[r²SCAN on r²SCAN+rVV10 geometries] missing O atom at the (010) 180° domain wall of ferroelectric orthorhombic Hf0.5Zr0.5O2 (space group Pca2₁), tetragonal distortion in phase across the boundary, polar layers not offset, cation planes alternating along the c axis, net charge 0, defect at nonpolar parent coordinates (0.25, 0.25, 0.25), O site of coordination number 4, 53 Å² of boundary per defect, boundary motion with O confined to its cation tetrahedron (remark: not checked against measurements): energy barrier for the domain wall to step through the defect in the easier direction = 0.110 eV, energy barrier for the DW to step through the point defect, hard direction of motion = 0.203 eV, overall energy barrier for the domain wall to pass the defect, easier direction = 0.219 eV, highest overall energy barrier for domain-wall motion past the defect in the harder direction = 0.244 eV, domain-wall motion barrier without the defect, for the same wall area = 0.158 eV
[HSE06 on r²SCAN+rVV10 geometries] nitrogen vacancy point defect sitting on the 180° wall between polar domains, wall plane (21-30), in AlN with the wurtzite (B4) structure, an IDB* broken by a kink at every 2.5 cells, which steps forward by shifting these kinks along, carrying one defect of charge +3 on every 123 Å² of wall (remark: not checked against measurements; uncorrected for its images' field, which can attract the wall): energy barrier for the domain wall to step through the defect in the easier direction = 0.288 eV, energy barrier for the DW to step through the point defect, hard direction of motion = 0.290 eV, overall energy barrier for the domain wall to pass the defect, easier direction = 1.997 eV, highest overall energy barrier for domain-wall motion past the defect in the harder direction = 2.404 eV